DFT results

Compound	Symmetry	System	Theory	Remark	Conductance in the ballistic limit [G₀]	Ballistic conductance per unit cross-sectional area [×10¹⁵ S/m²]	Ballistic conductance per unit area relative to bulk	Conductivity relative to bulk at the same constant relaxation time	Majority-spin fraction of the ballistic conductance [%]
Ir (iridium)	Fm3̄m	isolated [111] wire in vacuum, 0.57 nm in diameter,, temperature 300 K, axial current flow, 12 atoms in the 1D unit cell	RPBE on rescaled r2SCAN geometries	not checked against measurements; functionals differ widely on its moments; very sensitive to the Fermi level	1.90	0.563	0.300	0.0677	41